phonons alone in r2SCAN, at 300 K predicts that NiMgGe (space group #62) has a mean free path of electrons at 300 K in r2SCAN of 9.4 nm. a photodiode's simulation (drift-diffusion, with HSE06's gap and carriers and r2SCAN's spectrum) gives stannite InZn$_2$CuS$_4$ a bandwidth-efficiency product of 0.00 GHz and a quantum efficiency at 980 nm of 0.00 %. r2SCAN+U, quasi-harmonic to first order predicts that manganese orthotitanate (space group #95) has a mean linear thermal expansion at 300 K by r2SCAN+U of 7.1 10⁻⁶/K, a mean linear thermal expansion from 300 to 1000 K by r2SCAN+U of 8.5 10⁻⁶/K, a mean Grüneisen parameter at 300 K by r2SCAN+U of 1.16 and a thermal pressure coefficient at 300 K by r2SCAN+U of 3.25 MPa/K. a learned potential, harmonic, on a structure that the potential relaxed and DFT didn't gives RhB (space group P63/mmc) a lowest optical phonon at Γ (negative if imaginary) by a learned potential of 213 cm⁻¹, a highest phonon at Γ without the LO shift by a learned potential of 575 cm⁻¹, a lowest phonon among the waves that double the cell (negative if imaginary) by a learned potential of 127 cm⁻¹, a most imaginary phonon (negative, or 0 if there is none) by a learned potential of 0 cm⁻¹, a top of the phonon spectrum by a learned potential of 673 cm⁻¹ and a mean phonon frequency by a learned potential of 336 cm⁻¹.